[GGA-PBEsol] zinc-blende SrO [F-43m]: formation energy = -2.65 eV per atom [experiment: SrO (Fm-3m): formation enthalpy = -592 kJ/mol (298 K)]
[PET-OMat-S (machine-learned potential)] VTi3Te6 [R-3]: lowest optical phonon at the zone centre (negative if imaginary) = 63.73 cm⁻¹